Q: What does DFT (r2SCAN) give for TiRuO₃ (Cc)?
A: The theoretical density is 6.358 g/cm³, the mean nearest-neighbour distance is 1.962 Å, the cell parameter a is 8.749 Å, the b-axis lattice constant is 4.756 Å, the unit-cell edge length c is 5.801 Å and the lattice angle β of the conventional cell is 121.5 degrees.

Q: What does DFT (r2SCAN) give for Y₃GaC (Pm3̄m)?
A: The theoretical density is 5.057 g/cm³, the mean nearest-neighbour distance is 2.628 Å, the cell parameter a is 4.855 Å and the ⟨d_NN⟩ (Ga site, 12-fold coordination) is 3.433 Å.

In the lab, unstrained AlSb (sphalerite, F-43m) shows a density of 4.218 g/cm³.
Task: estimate the DFT (r2SCAN) result for B3 aluminum antimonide (+3% biaxial strain in the (001) plane).
Answer: theoretical density 4.058 g/cm³, mean nearest-neighbour distance 2.706 Å, min. Sb–1NN distance 2.706 Å, distance from antimony to the furthest atom in its first coordination sphere 2.706 Å and perpendicular strain ε_⊥ along the (001) normal -2.913 %

Task: estimate the DFT-PBE result for MnNiAgIn (P4mm) (remark: not the ground state).
Answer: theoretical density 8.670 g/cm³, mean nearest-neighbour distance 2.713 Å, cell parameter a 3.326 Å, unit-cell edge length c 5.822 Å and ⟨d_NN⟩ (In site, 12-fold coordination) 2.897 Å

Q: What does DFT-PBE give for LiAlSn₂O₆ (P4/mmm)?
A: The theoretical density is 4.747 g/cm³, the mean nearest-neighbour distance is 2.152 Å, the cell parameter a is 3.996 Å, the unit-cell edge length c is 8.046 Å and the ⟨d_NN⟩ (Sn site, 6-fold coordination) is 2.027 Å.

Task: estimate the DFT-PBE result for MgZrO3 (I4/mcm).
Answer: theoretical density 4.276 g/cm³, mean nearest-neighbour distance 2.123 Å, cell parameter a 5.626 Å, unit-cell edge length c 8.024 Å and ⟨d_NN⟩ (Zr site, 6-fold coordination) 2.079 Å

Q: What does DFT-PBEsol give for LiLaCdSb₂ (Pmmm)?
A: The theoretical density is 6.602 g/cm³, the mean nearest-neighbour distance is 2.988 Å, the cell parameter a is 4.256 Å, the b-axis lattice constant is 4.309 Å, the unit-cell edge length c is 6.881 Å and the Sb-site bond distance averaged over the first neighbor shell is 2.886 Å.

Task: estimate the PBE+D3(BJ) result for MoCrO₆ (Pm).
Answer: theoretical density 3.421 g/cm³, mean nearest-neighbour distance 1.671 Å, b-axis lattice constant 6.168 Å, unit-cell edge length c 4.937 Å, lattice angle β of the conventional cell 113.6 degrees and ⟨d_NN⟩ (Mo site, 4-fold coordination) 1.797 Å

Task: estimate the DFT (r2SCAN) result for Zn₂CdSe₃ (Cmc2₁).
Answer: theoretical density 5.396 g/cm³, mean nearest-neighbour distance 2.487 Å, cell parameter a 12.34 Å, b-axis lattice constant 7.124 Å, unit-cell edge length c 6.724 Å and ⟨d_NN⟩ (Se site, 4-fold coordination) 2.523 Å

Task: estimate the DFT (r2SCAN) result for Zr₃GeO₈ (Pmmm).
Answer: theoretical density 5.429 g/cm³, mean nearest-neighbour distance 2.023 Å, cell parameter a 3.174 Å, b-axis lattice constant 6.714 Å, unit-cell edge length c 6.807 Å and ⟨d_NN⟩ (Zr site, 6-fold coordination) 2.088 Å

Task: estimate the DFT-PBE result for InAgSe (P4/mmm).
Answer: theoretical density 5.776 g/cm³, mean nearest-neighbour distance 2.795 Å, cell parameter a 3.753 Å, unit-cell edge length c 6.159 Å and ⟨d_NN⟩ (Ag site, 4-fold coordination) 2.653 Å

Q: What does DFT (LDA) give for Zn₄Se₃Te (Cm)?
A: The theoretical density is 5.646 g/cm³, the mean nearest-neighbour distance is 2.440 Å, the cell parameter a is 14.91 Å, the b-axis lattice constant is 4.019 Å, the unit-cell edge length c is 6.941 Å and the lattice angle β of the conventional cell is 117.7 degrees.

Q: What does DFT-PBEsol give for Mg₄Zn₃O₇ (R3m)?
A: The theoretical density is 5.053 g/cm³, the mean nearest-neighbour distance is 2.111 Å, the cell parameter a is 3.000 Å and the unit-cell edge length c is 51.28 Å.

Experiment gives NiTi (phase not stated) a density of 6.45 g/cm³ (near-equiatomic alloy).
Q: What does DFT-PBE give for NiTi (R3̄m)?
A: The theoretical density is 6.376 g/cm³, the mean nearest-neighbour distance is 2.594 Å, the cell parameter a is 2.815 Å, the unit-cell edge length c is 12.13 Å and the minimum Ni–neighbor distance d_min is 2.594 Å.

Task: estimate the DFT-PBEsol result for TiHfSi (P6₃/mmc).
Answer: theoretical density 8.696 g/cm³, mean nearest-neighbour distance 2.656 Å, cell parameter a 4.489 Å, unit-cell edge length c 5.568 Å and ⟨d_NN⟩ (Ti site, 3-fold coordination) 2.592 Å

Experimentally, ScN (B1, Fm-3m) has a density of 4.21 g/cm³.
Task: estimate the DFT-PBEsol result for h-scandium nitride (P6₃/mmc) (started as wurtzite).
Answer: theoretical density 3.709 g/cm³, mean nearest-neighbour distance 2.134 Å, cell parameter a 3.697 Å, unit-cell edge length c 4.461 Å and minimum Sc–neighbor distance d_min 2.134 Å

As measured, HfO2 (phase not stated) has a density of 10.01 g/cm³.
Q: What does DFT (LDA) give for HfO2 (Pca21)?
A: The theoretical density is 10.94 g/cm³, the mean nearest-neighbour distance is 2.042 Å, the cell parameter a is 5.166 Å, the b-axis lattice constant is 4.965 Å, the unit-cell edge length c is 4.983 Å and the minimum Hf–neighbor distance d_min is 2.014 Å.

Task: estimate the DFT-PBEsol result for BaNi₂AsBi (I4mm).
Answer: theoretical density 8.255 g/cm³, mean nearest-neighbour distance 2.600 Å, cell parameter a 4.313 Å, unit-cell edge length c 11.65 Å and ⟨d_NN⟩ (Bi site, 4-fold coordination) 2.587 Å

Task: estimate the DFT-PBE result for Rb₂CdHfTe₄ (P6̄m2).
Answer: theoretical density 4.695 g/cm³, mean nearest-neighbour distance 3.000 Å, cell parameter a 5.070 Å, unit-cell edge length c 15.45 Å and Te-site bond distance averaged over the first neighbor shell 2.880 Å

Experimentally, Ba (Im-3m) has a density of 3.6 g/cm³ (bcc) and a = 5.019 Å (bcc, 293 K).
Task: estimate the DFT-PBEsol result for barium (Im3̄m).
Answer: theoretical density 3.929 g/cm³, mean nearest-neighbour distance 4.224 Å, cell parameter a 4.878 Å and ⟨d_NN⟩ (Ba site, 8-fold coordination) 4.224 Å

Task: estimate the DFT (r2SCAN) result for K₂NiCl₄ (P4/mmm).
Answer: theoretical density 2.317 g/cm³, mean nearest-neighbour distance 2.486 Å, cell parameter a 6.971 Å, unit-cell edge length c 4.111 Å and ⟨d_NN⟩ (Ni site, 4-fold coordination) 2.193 Å

Task: estimate the PBE+D3(BJ) result for Ga2SeS (P21/m).
Answer: theoretical density 4.673 g/cm³, mean nearest-neighbour distance 2.422 Å, cell parameter a 4.909 Å, b-axis lattice constant 3.725 Å, unit-cell edge length c 9.897 Å and lattice angle β of the conventional cell 100.4 degrees

When unstrained SnSe (Pnma) is measured, the density is 6.179 g/cm³.
Task: estimate the DFT-PBEsol result for rock-salt tin selenide (+1.5% uniaxial strain along [001]).
Answer: theoretical density 6.193 g/cm³, mean nearest-neighbour distance 2.966 Å, min. Sn–1NN distance 2.966 Å, distance from tin to the furthest atom in its first coordination sphere 3.013 Å and average transverse strain -0.105 %

Q: What does DFT (LDA) give for InGa5N5Sb (P3m1)?
A: The theoretical density is 6.413 g/cm³, the mean nearest-neighbour distance is 2.009 Å, the cell parameter a is 3.200 Å, the unit-cell edge length c is 19.14 Å and the ⟨d_NN⟩ (N site, 4-fold coordination) is 1.974 Å.